DFT results

We ran r2SCAN+D3(BJ) on Na4Li2ZnGa2 [Cm] (remark: doubtful: it includes the strain energy of another functional's geometry) and found that its energy of mixing from Na6ZnGa2 and Li6ZnGa2 in the C2/m structure is 38.96 meV/atom.